Computed values

Formula & Space group & System & Theory & Remark & Computed slab band gap including surface states [eV] \\
\hline
hexagonal aluminum nitride & P63mc & cleavage through a sheet of Bi on N sites in the (10-10) plane, wurtzite-type, Bi sheet concentration 1.62 nm⁻², i.e. 1 per 4 (1×1) cells of the plane, no net charge, original interplanar gap of 1.79 Å at the cut, each half ending in Al and N, Bi at the surface following cleavage and relaxation & DFT (r2SCAN) & may depend on the slab's thickness; on a k-mesh that may miss the band edges & 1.34 \\